1. BaPdPtZn (R3m): r2SCAN ΔH$_{f}$ -0.7 eV per atom
2. RhPtGe2 (P21/m): r2SCAN ΔH$_{f}$ -0.6 eV per atom
3. Ca2CoVO6 (P21/m): r²SCAN+U ΔH$_{f}$ -2.5 eV per atom
4. Pd3In2Se2 (R-3m): r2SCAN ΔH$_{f}$ -0.5 eV per atom
5. SnRb$_{2}$O$_{2}$ (P2$_{1}$2$_{1}$2$_{1}$): r2SCAN ΔH$_{f}$ -1.5 eV per atom
6. CuMgSi (C2/m): r2SCAN ΔH$_{f}$ -0.1 eV per atom
7. PuCs$_{2}$Cl$_{4}$ (I4/mmm): r²SCAN+U ΔH$_{f}$ -2.3 eV per atom
8. Zn$_{2}$SrBr$_{6}$ (C2/c): r²SCAN+rVV10 ΔH$_{f}$ -1.4 eV per atom
9. Rh5PtZn6 (Cmmm): r2SCAN ΔH$_{f}$ -0.5 eV per atom
10. GaZn$_{5}$Ti$_{6}$ (Cmmm): r2SCAN ΔH$_{f}$ -0.3 eV per atom
11. Al$_{2}$PtNi (P4/mmm): r2SCAN ΔH$_{f}$ -0.8 eV per atom
12. Al$_{3}$Ni$_{12}$Ti (P4/mmm): r2SCAN ΔH$_{f}$ -0.4 eV per atom
13. Mg$_{3}$BaGe$_{2}$ (C2/m): r2SCAN ΔH$_{f}$ -0.5 eV per atom
14. Rb2Ni(SO4)2·6H2O (P21/c): r²SCAN+U ΔH$_{f}$ -1.4 eV per atom
15. CsPTeO5 (P-1): r2SCAN ΔH$_{f}$ -1.9 eV per atom
16. Sn$_{3}$Ti$_{5}$S (P6$_{3}$/mcm): r2SCAN ΔH$_{f}$ -0.7 eV per atom
17. Mn$_{2}$La$_{2}$Se$_{5}$ (Ima2): r²SCAN+rVV10 ΔH$_{f}$ -1.6 eV per atom
18. MgSc$_{2}$YC (P4/mmm): r2SCAN ΔH$_{f}$ -0.4 eV per atom